Calculated properties

Formula  System  Functional  Remark  log10 of the pseudo-first-order Eyring rate constant per bond in s⁻¹ at 80 °C and 1 mol/L etchant  log10 of the pseudo-first-order Eyring rate constant per bond in s⁻¹ at 160 °C and 1 mol/L etchant
H2PO4⁻-mediated Si–N bond breaking in the Si(NH2)2(OH)-N(SiH3)2 cluster model of silicon nitride in water  1 M etchant, 3 more waters treated explicitly, associative channel  ωB97M-V/C-PCM//B3LYP-D4  this method missed its lab check; the change with temperature is unreliable; ωB97M-V's Si-N barriers are far below those from measured etch rates  3.6  3.3